DFT results

crystal, symmetry, case, theory, remark, result
ordered Ge0.3Si0.7, Cm, "ε_[100] = +1.2%, uniaxial", GFN1-xTB (tight binding), -, "hole mass (harmonic mean over directions) 0.238 m_e; energy relative to the unstrained cell 1.183 meV/atom; uniaxial stress, positive in tension 1.399 GPa"
SnCdSi2O6, C2/c, -, DFT-r2SCAN, doubtful, hole mass (harmonic mean over directions) 1.452 m_e
GaB5N6, P-62m, (11-20) plane strained biaxially by -1.6%, rev-vdW-DF2, -, "hole mass (harmonic mean over directions) 0.967 m_e; energy relative to the unstrained cell 5.926 meV/atom; mean in-plane stress, positive in tension -6.050 GPa"
Ge4N4OS, Cm, (001) plane strained biaxially by -3%, DFT-PBEsol, -, hole mass (harmonic mean over directions) 2.275 m_e
Cs5NaSe3, P-62m, -, DFT-r2SCAN, doubtful, hole mass (harmonic mean over directions) 1.010 m_e
ordered Hf0.25Zr0.75O2, Amm2, -, DFT-PBE, doubtful, hole mass (harmonic mean over directions) 1.579 m_e
chalcopyrite silver gallium selenide, I-42d, -, DFT (LDA), doubtful: the gap is so narrow that the bands may be inverted, hole mass (harmonic mean over directions) 0.096 m_e
Al3B5N8, Cm, +2% uniaxial strain along [100], optB88-vdW, doubtful, hole mass (harmonic mean over directions) 0.801 m_e
InAl5P2As4, Pmm2, (010) plane strained biaxially by +2.4%, DFT-PBEsol, -, "hole mass (harmonic mean over directions) 0.222 m_e; energy relative to the unstrained cell 11.76 meV/atom; mean in-plane stress, positive in tension 3.410 GPa"
ordered In0.5Al0.5Sb, R3m, "ε_[0001] = -3%, uniaxial", DFT-r2SCAN, -, hole mass (harmonic mean over directions) 0.279 m_e
elpasolite dipotassium sodium hexafluoroaluminate, -, -, WC, doubtful, hole mass (harmonic mean over directions) 3.504 m_e
GaAl2As3, P3m1, -, DFT (LDA), -, hole mass (harmonic mean over directions) 0.195 m_e